Calculated properties

Calculations on tetragonal SiTiV in P4/nmm (-2% uniaxial strain along [100]) with N12 yield a near-Fermi-level density of states (DOS, window half-width ≈ 0.2 eV) of 0.547 states/eV per atom, a strain energy per atom of 0.093 meV/atom and a longitudinal stress in uniaxial tension (+) or compression (−) of -0.049 GPa. Calculations on tetragonal CoPd₇ in I4/mmm with r²SCAN yield a near-Fermi-level density of states (DOS, window half-width ≈ 0.2 eV) of 1.084 states/eV per atom, a spin polarization near EF of -46.08 % and a maximum local spin moment of 2.365 μ_B. With r²SCAN, we obtain for Ti3Ru in Immm (+2% biaxial strain in the (001) plane) a near-Fermi-level density of states (DOS, window half-width ≈ 0.2 eV) of 1.016 states/eV per atom, a mean carrier speed at the Fermi energy of 2.666 10⁵ m/s, a strain energy per atom of 10.76 meV/atom and a mean biaxial stress (tension positive) of 5.299 GPa. Calculations on Ag5Cu3 in P4/mmm (-0.75% uniaxial strain along [110]) with LDA yield a near-Fermi-level density of states (DOS, window half-width ≈ 0.2 eV) of 0.273 states/eV per atom.